{"compound": "SiH₃SiH₂ on Co/Si-terminated CoSi(100) with 4.3 preadsorbed PF₃ per nm²", "system": "surface cell area 1.17 nm²", "method": "r²SCAN+rVV10//rev-vdW-DF2", "remark": "the same calculation in rev-vdW-DF2 missed its lab check on clean surfaces; the slab's lower magnetic state isn't used", "formation energy (against SiH4(g) and H2(g)) [eV]": -1.02, "change in adsorption energy from the clean surface (positive if weaker) [eV]": 1.78}
{"compound": "C₂H₅ on C₆H₆-precovered Mo(110) (1.7 C₆H₆/nm²)", "system": "surface cell area 1.75 nm²", "method": "r²SCAN+rVV10//rev-vdW-DF2", "remark": "the same calculation in rev-vdW-DF2 missed its lab check on clean surfaces", "formation energy (against CH4(g) and H2(g)) [eV]": 0.57}
{"compound": "COOH on Cl-precovered Ir(111) (7.8 Cl/nm²)", "system": "surface cell area 1.03 nm²", "method": "r²SCAN+rVV10//rev-vdW-DF2", "remark": "the same calculation in rev-vdW-DF2 missed its lab check on clean surfaces; the layer rearranges into a higher form than its reference, and a lower one may exist; the search may have missed a lower arrangement of the layer", "formation energy (against H2O(g), CH4(g) and H2(g)) [eV]": 1.67, "change in adsorption energy from the clean surface (positive if weaker) [eV]": 0.62}
{"compound": "CH₃O on Cl-precovered Ru(0001) (5.9 Cl/nm²)", "system": "surface cell area 1.02 nm²", "method": "RPBE//rev-vdW-DF2", "remark": "the same calculation in rev-vdW-DF2 missed its lab check on clean surfaces", "formation energy (against CH4(g), H2O(g) and H2(g)) [eV]": 1.66, "change in adsorption energy from the clean surface (positive if weaker) [eV]": 0.48}
{"compound": "silicon vacancy close to the Si(001)/HfO₂ interface", "system": "8.5 Å into the Si from interface 2, the lower (001) face of Si against HfO2, at a site bonded to 4 Si, Fermi level at the VBM of Si, against Si", "method": "HISS", "remark": "one site in one model; not checked against measurements", "formation energy (charge 0) [eV]": 4.57, "formation energy (charge -1) [eV]": 5.52}
{"compound": "N adatom on Rh(111) precovered with 3.0 CH₂CHCH₂ per nm²", "system": "surface cell area 1.01 nm²", "method": "r²SCAN+rVV10//rev-vdW-DF2", "remark": "the same calculation in rev-vdW-DF2 missed its lab check on clean surfaces; the slab's lower magnetic state isn't used", "formation energy (against NH3(g) and H2(g)) [eV]": 0.39, "change in adsorption energy from the clean surface (positive if weaker) [eV]": 0.04}
{"compound": "Al on In's site near the interface of amorphous Al2O3 on amorphous In3GaZn2O8", "system": "6.6 Å into the amorphous In3GaZn2O8 from interface 1, at a site bonded to 6 O, Fermi level at the VBM of amorphous In3GaZn2O8, against fcc Al and tetragonal In", "method": "HISS", "remark": "one site in one model; a hybrid's energy for a metal is a doubtful reference; not checked against measurements", "formation energy (charge 0) [eV]": -3.32}
{"compound": "Al(C₂H₅)₃I adsorbed on Al/Cu-terminated θ-CuAl₂ (101) slab", "method": "optB88-vdW//rev-vdW-DF2", "remark": "the same calculation in rev-vdW-DF2 missed its lab check", "formation energy (against Al(s), CH4(g), HI(g) and H2(g)) [eV]": 1.53}
{"compound": "CCHCHCC adsorbed on Al/Ru-terminated RuAl(110)", "method": "r²SCAN+rVV10//rev-vdW-DF2", "remark": "the same calculation in rev-vdW-DF2 missed its lab check; the slab's lower magnetic state isn't used", "formation energy (against CH4(g) and H2(g)) [eV]": 6.20}
{"compound": "oxygen vacancy in amorphous In–W–O (In:W = 14:1)", "system": "mean over sites, Fermi level at the conduction band minimum, against ½O₂", "method": "DD-PBE0", "remark": "a learned potential made the glass; not checked against measurements; single trapped electrons weren't searched, and may be lower in hybrids; some of its traps are shallow in r2SCAN, and may ionise in a larger cell; at some sites another trap is over 1 eV lower", "formation energy (charge 0) [eV]": 3.39}
{"compound": "interstitial oxygen near the interface between amorphous ZrO₂ and the underlying amorphous Al₂O₃", "system": "4.9 Å into amorphous Al₂O₃ from interface 1, bonded to 2 Al + 1 O at charge +2 and to 4 Al at charge -2, EF at the VBM of amorphous ZrO₂, relative to O₂ molecules", "method": "HISS", "remark": "one site in one model; includes a wider rearrangement of the stack; not converged with the cell's size; not checked against measurements", "formation energy (charge -1) [eV]": 3.89}
{"compound": "CH₂ on Al/Co-terminated CoAl(110) with 7.7 preadsorbed CH₃ per nm²", "system": "surface cell area 0.91 nm²", "method": "optB88-vdW//rev-vdW-DF2", "remark": "the same calculation in rev-vdW-DF2 missed its lab check on clean surfaces", "formation energy (against CH4(g) and H2(g)) [eV]": 1.75, "change in adsorption energy from the clean surface (positive if weaker) [eV]": 0.85}
{"compound": "Si-site In near the a-SiO₂/a-InGaZnO₄ interface", "system": "2.1 Å into the amorphous SiO2 from interface 1, at a site bonded to 4 O, Fermi level at the VBM of amorphous InGaZnO4, against tetragonal In and Si", "method": "HISS", "remark": "one site in one model; includes a wider rearrangement of the stack; not converged with the cell's size; its depth differs with its charge; a hybrid's energy for a metal is a doubtful reference; not checked against measurements", "formation energy (charge +1) [eV]": 5.93}
{"compound": "Rh(C₂H₄) on Al/Rh-terminated RhAl(110) with 4.0 preadsorbed Al(CH₃) per nm²", "system": "surface cell area 1.01 nm²", "method": "r²SCAN+rVV10//rev-vdW-DF2", "remark": "the same calculation in rev-vdW-DF2 missed its lab check on clean surfaces", "formation energy (against Rh(s), CH4(g) and H2(g)) [eV]": 0.76, "change in adsorption energy from the clean surface (positive if weaker) [eV]": -1.35}
{"compound": "oxygen vacancy (V_O) in the vicinity of the Al₂SiO₅/GaN(0001) interface", "system": "interface 2, GaN (000-1) (N face)/amorphous Al₂SiO₅, d = 4.8 Å into the Al₂SiO₅, site bonded to 3 Al atoms, Fermi level at the VBM of GaN, against O₂ molecules", "method": "r2SCAN meta-GGA", "remark": "one site in one model; not converged with the cell's size; not checked against measurements", "formation energy (charge 0) [eV]": 6.41}
{"compound": "interstitial H at the interface between SiO₂ and Si₀.₇₅Ge₀.₂₅(110) strained to the Si lattice", "system": "1.3 Å into the amorphous SiO2 from interface 1, bonded to 1 O at charge +1, bonded to 1 Si at charge -1, Fermi level at the VBM of Si0.75Ge0.25, against H2 molecules", "method": "HSE06 hybrid DFT", "remark": "one site in one model; not checked against measurements", "formation energy (charge +1) [eV]": 0.64}
{"compound": "SiHCl₂ on Si-terminated tetragonal WSi₂(112) in the presence of preadsorbed bromine (6.4 × 10¹⁴ atoms/cm²)", "system": "surface cell area 1.24 nm²", "method": "RPBE//rev-vdW-DF2", "remark": "the same calculation in rev-vdW-DF2 missed its lab check on clean surfaces; the surface itself rearranges; the layer rearranges into a higher form than its reference, and a lower one may exist; the layer has a lower arrangement that the search missed", "formation energy (against HCl(g), SiH4(g) and H2(g)) [eV]": -0.05}
{"compound": "H interstitial in amorphous Sn-Zn-O (Sn:Zn = 1:1)", "system": "averaged across 5 sites, 2 Zn around each site, EF = Ec, μ referenced to ½E(H₂)", "method": "HSE06 hybrid DFT", "remark": "a learned potential made the glass; not checked against measurements", "formation energy (charge -1, counting only the hydride at -1) [eV]": 1.30}
{"compound": "dmap adsorbed on Al/Cu-terminated η2-CuAl(001) (axes b < c < a)", "system": "dmap: 1-dimethylamino-2-propoxide", "method": "r²SCAN+rVV10//rev-vdW-DF2", "remark": "the same calculation in rev-vdW-DF2 missed its lab check", "formation energy (against CH4(g), H2O(g), NH3(g) and H2(g)) [eV]": 2.63}
{"compound": "interstitial hydrogen near the interface between amorphous Y₂O₃ and the underlying amorphous SiO₂", "system": "host a-SiO₂, depth from interface 1: 2.0 Å, bonded neighbors: 1 O at q = +1, 1 Si at q = -1, Fermi level: VBM of a-Y₂O₃, reservoir: H₂ molecules", "method": "r2SCAN meta-GGA", "remark": "one site in one model; includes a wider rearrangement of the stack; the H stays a proton, with its electrons on the stack's own atoms; not checked against measurements", "formation energy (charge 0) [eV]": 1.83}
{"compound": "Si on Hf's site near the interface of HfO2/SiO2 on Si(001)", "system": "0.1 Å into the amorphous SiO2 from interface 3, the second interface of SiO2 with HfO2, at a site bonded to 7 O, Fermi level at the VBM of Si, against Si and hcp Hf", "method": "HISS", "remark": "one site in one model; includes a wider rearrangement of the stack; a hybrid's energy for a metal is a doubtful reference; not checked against measurements", "formation energy (charge 0) [eV]": 3.30}
{"compound": "SiHI2 adsorbed on Si-terminated Mo3Si(110) precovered with 3.0 CO per nm²", "system": "1.35 nm² cell", "method": "optB88-vdW//rev-vdW-DF2", "remark": "the same calculation in rev-vdW-DF2 missed its lab check on clean surfaces", "formation energy (against HI(g), SiH4(g) and H2(g)) [eV]": -3.36}
{"compound": "HfHF adsorbate on the Hf/N-terminated HfN(100) facet", "method": "r²SCAN+rVV10//rev-vdW-DF2", "remark": "the same calculation in rev-vdW-DF2 missed its lab check", "formation energy (against Hf(s) and HF(g)) [eV]": -2.37}
{"compound": "ring fragment cyclo[C(CH₂)CCCHCH] on Al-terminated D0_23-ZrAl₃(110)", "method": "RPBE//rev-vdW-DF2", "remark": "the same calculation in rev-vdW-DF2 missed its lab check", "formation energy (against CH4(g) and H2(g)) [eV]": 8.26}
{"compound": "oxygen vacancy in amorphous In–Ge–O (In:Ge = 5:1)", "system": "mean over sites, Fermi level at the conduction band minimum, against ½O₂", "method": "DD-PBE0", "remark": "a learned potential made the glass; not checked against measurements", "formation energy (charge +2) [eV]": 2.98}
{"compound": "SiHCl₂ adsorbed on Si-terminated TaSi₂(10-12) with 11.8 × 10¹⁴ atoms/cm² of predeposited Si", "system": "surface cell area 1.53 nm²", "method": "r²SCAN+rVV10//rev-vdW-DF2", "remark": "the same calculation in rev-vdW-DF2 missed its lab check on clean surfaces", "formation energy (against HCl(g), SiH4(g) and H2(g)) [eV]": -2.66}
{"compound": "surface-bound CHCHNH₂ on aluminum-terminated Ni₂Al₃(10-11)", "method": "optB88-vdW//rev-vdW-DF2", "remark": "the same calculation in rev-vdW-DF2 missed its lab check", "formation energy (against CH4(g), NH3(g) and H2(g)) [eV]": 1.01}
{"compound": "near-interface N vacancy in Si₂N₂O/Si(001)", "system": "0.4 Å into a-Si₂N₂O from interface 1, 3 Si neighbors (EF = E_VBM of Si, μ set by N₂ molecules)", "method": "r2SCAN meta-GGA", "remark": "one site in one model; not checked against measurements", "formation energy (charge +1) [eV]": 1.61, "formation energy (charge 0) [eV]": 2.85, "formation energy (charge -1) [eV]": 3.60}
{"compound": "SiH3 adsorbed on Si-terminated IrSi(011) (axes b < a < c) precovered with 4.4 PF3 per nm²", "system": "1.57 nm² cell", "method": "r²SCAN+rVV10//rev-vdW-DF2", "remark": "the same calculation in rev-vdW-DF2 missed its lab check on clean surfaces; an adsorbed state may be short-lived", "formation energy (against SiH4(g) and H2(g)) [eV]": -0.80, "change in adsorption energy from the clean surface (positive if weaker) [eV]": 0.88}
{"compound": "As vacancy close to the interface between Al₂O₃ and the As-terminated GaAs(001) surface", "system": "9.4 Å into the GaAs from interface 1, the upper As-terminated (001) face of GaAs against Al2O3, at a site bonded to 4 Ga, Fermi level at the VBM of GaAs, against grey As", "method": "HSE06 hybrid DFT", "remark": "one site in one model; the defect moves or rebonds away from this site; not converged with the cell's size; not checked against measurements", "formation energy (charge -2) [eV]": 5.56, "formation energy (charge -3) [eV]": 6.25}
{"compound": "a Si vacancy near the interface of pseudomorphic Ge on Si(001)", "system": "3.4 Å into the Si from interface 1, at a site bonded to 4 Si, Fermi level at the VBM of Ge, against Si", "method": "HSE06 hybrid DFT", "remark": "one site in one model; a nearby site is lower; a lower state of another sort isn't counted; the defect moves or rebonds away from this site; not checked against measurements", "formation energy (charge -1) [eV]": 3.83}
{"compound": "a Ge vacancy near the interface of SiO2 on Si0.5Ge0.5(001) strained to Si", "system": "3.7 Å into the Si0.5Ge0.5 from interface 1, at a site bonded to 1 Ge + 3 Si, Fermi level at the VBM of Si0.5Ge0.5, against Ge", "method": "HSE06 hybrid DFT", "remark": "one site in one model; not checked against measurements", "formation energy (charge 0) [eV]": 2.13, "formation energy (charge -1) [eV]": 2.70, "formation energy (charge -2) [eV]": 3.42}